Simulation summary

Formula	Space group	System	Functional	Remark	Electron affinity (EA) [eV]
Ca₂CrN₃	No. 2	(100) slab, 14.1 Å thick	revTPSS	-	1.6
BaSrSeTe	R3m	(11-20) surface, 11.6 Å film	HSEsol	-	2.2
ordered Mg₀.₅Zn₀.₅S	No. 62	(010) slab, 9.1 Å thick	HISS	-	3.0
PbO2	Pnma	(001) surface, 8.5 Å film	LDA	doubtful: the cells may differ in a second way, such as a distortion that only some of them made, so their differences needn't come from the stated change	7.9
KScS₂	No. 166	(112̄0) slab, 3.8 Å thick	LDA	-	2.8
LaIrSbO₆	No. 149	(112̄0) slab, 5.3 Å thick	HSE06	-	4.6
SrSn₂Se₃	-	(010)-oriented film, roughly 11 angstroms thick, using the ordered phase's crystallographic axes	WC	-	3.7
Cd₂P₃I	No. 15	(010) slab, 13.9 Å thick	r²SCAN	-	4.2
cadmium germanium nitride	-	(010)-oriented film, thickness: approx. 14 Å, indexing: ordered cell, substitution: Mg for outermost Cd	HSE06	-	3.9
K₂PdF₃Br	No. 38	(010) slab, 9.9 Å thick	GAM	-	4.0
Mg₂CdTe₃	No. 9	(010) slab, 13.7 Å thick	r²SCAN	-	3.4
PbSnSTe	No. 8	(010) slab, 6.4 Å thick	HSE06	-	3.8
InSe2	C2/m	sheet, 2 layers	HLE16	-	6.2
BaSn₂Te₃	No. 26	(110) slab, 12.3 Å thick	PBEsol	-	4.2
MgSbSe2Br	-	(110) film, about 11 Å thick (on the ordered crystal's own axes), with I for the outermost Br	WC	-	4.2
SbVS₄	No. 12	2D form, 1L	HSE06+D3(BJ)	doubtful	6.4
ordered Cd₀.₈Hg₀.₂O	No. 12	(100) slab, 14.4 Å thick	r²SCAN	-	4.7
HfMnO₄	No. 13	(010) slab, 10.3 Å thick	r²SCAN	not the ground state	6.2
HfH2Se2	C2/m	(110) surface, 13.2 Å film	HSE06	-	5.0
In₂Ga₃N₃As₂	No. 8	(010) slab, 7.2 Å thick	HSE06	-	4.0
SnHfSe3	P21/m	sheet, 1 layer	TASK	-	4.3
Cd5STe4	I-4m2	(100) surface, 4.5 Å film	HSE12s	-	3.4
USeO₅	No. 11	2D form, 1L	HSE06+D3(BJ)	-	4.0
Ga₂V₂O₇	No. 12	(110) slab, 9.7 Å thick	r²SCAN	-	4.5